Computed values

When a neutral Sc atom on In's site in clean InN(0001)-(2×2) surface with In adatoms (1.30 nm² cell) is calculated with RPBE//r²SCAN+rVV10 (remark: r2SCAN+rVV10 missed its lab check), the ΔE_seg from layer 5 to an adatom position (negative values favour segregation) is 3.57 eV, the segregation energy E(adatom-bearing top-layer site) − E(atomic layer 5) is 0.40 eV, the E_seg (atomic layer 5 → threefold site in layer 1, negative = favorable) is 0.24 eV and the E_seg (atomic layer 5 → 3, negative if favorable) is -0.16 eV.